DFT results

PbSn2S3 [P-3m1], In_Pb, 1/4 substitution by HSE06 (remark: doubtful: it includes the strain energy of another functional's geometry) → substitution energy 0.33 eV
ordered ZnS0.4Se0.6 [Cm], P_Se (site 2 of 3), 1/9 substitution by PBEsol → substitution energy 1.78 eV
Y3Ag3Al8 [C2/m], Si_Al (5-fold site), 1/16 substitution by r2SCAN → substitution energy 0.26 eV
RbLiCrO4 [P6_3], Pt_Li, 1/6 substitution by r2SCAN (remark: doubtful) → substitution energy 5.05 eV
IrPTe [Pca2_1], As_P, 1/8 substitution by r2SCAN → substitution energy 0.32 eV
K2InBiBr6 [R3], Zn_In, 1/4 substitution by PBEsol (remark: doubtful) → substitution energy 0.92 eV
ordered GaAs0.5Sb0.5 [P3m1], Al_Ga (next to 4 Sb), 1/16 substitution by SG4 → substitution energy 0.13 eV
Cd2HgS3 [Cm], Cl_S (site 2 of 6), 1/18 substitution by r2SCAN → substitution energy 0.23 eV
Ti3Al2 [R-3m], Ta_Ti (next to 6 Al and 8 Ti), 1/21 substitution by PBEsol → substitution energy 0.37 eV
La5B2N4O2 [P-1], Cl_O, 1/4 substitution by r2SCAN (remark: doubtful) → substitution energy 3.03 eV
MgPd3O6 [Cmmm], Li substituting for Mg, 1 in 4 by optB86b-vdW (remark: doubtful: it includes the strain energy of another functional's geometry) → substitution energy 2.95 eV
Ti2MoGe2Si4 [C222], Ga_Ge, 1/8 substitution by BEEF-vdW (remark: doubtful: it includes the strain energy of another functional's geometry) → substitution energy 0.00 eV
spinel MgV2O4 [Fd-3m], Ru substituting for Mg, 1 in 4 by MS-PBEl (remark: not the ground state; doubtful: it includes the strain energy of another functional's geometry) → substitution energy 7.14 eV
Y6As2SbBi3 [P-1], La_Y (next to 3 As and 3 Bi), 1/18 substitution by r2SCAN+SOC (remark: doubtful: it includes the strain energy of another functional's geometry) → substitution energy -0.14 eV
NbWAlC [P-3m1], Ge substituting for Al, 1 in 8 by r2SCAN-L (remark: doubtful: it includes the strain energy of another functional's geometry) → substitution energy 0.71 eV
SrPb3S4 [Cmmm], Cl_S (next to 5 Pb and 1 Sr), 1/16 substitution by vdW-DF2 (remark: doubtful: it includes the strain energy of another functional's geometry) → substitution energy -0.10 eV